First-principles data

monoclinic K₂MgSiS₄ (C2, no. 5) was studied in r2SCAN, where its net magnetization equals 0.00 Bohr magnetons per atom.
monoclinic Tb₅O₄(SeO₃)₂Cl₃ (C2/m, no. 12) was studied in HSE06 (remark: 4f moments left out), where its net magnetization equals 0.00 Bohr magnetons per atom.